DFT results

BaCuF6 (space group R-3m, no. 166) / r²SCAN / per-atom electron population of the occupied Ba(5p) states: 6.0 / band center ε_5p − EF of occupied Ba states: -9.70 eV / per-atom electron population of the occupied Cu(3d) states: 8.6 / band center ε_3d − EF of occupied Cu states: -4.53 eV / per-atom electron population of the occupied F(2p) states: 5.6 / band center ε_2p − EF of occupied F states: -2.54 eV
C18H15BrF3NO (space group P1, no. 1) / r2SCAN+rVV10 / electric field gradient Vzz at O: -14.8 ×10²¹ V/m² / quadrupole asymmetry parameter for oxygen: 0.32 / magnitude of the O quadrupole coupling constant: 9.16 MHz / O NQR frequency ν_NQR (highest line): 2.70 MHz / electric field gradient Vzz at N: -6.99 ×10²¹ V/m² / quadrupole asymmetry parameter for nitrogen: 0.37
La6Ni4RuAl3Sn (space group P-6m2, no. 187) / r²SCAN / per-atom electron population of the occupied La(5d) states: 2.3 / band center ε_5d − EF of occupied La states: -1.97 eV / per-atom electron population of the occupied La(4f) states: 0.2 / band center ε_4f − EF of occupied La states: -1.54 eV / per-atom electron population of the occupied Ni(3d) states: 8.9 / band center ε_3d − EF of occupied Ni states: -1.84 eV
NiGaO3 (space group P-1, no. 2) / HSE / calculated E_gap: 2.15 eV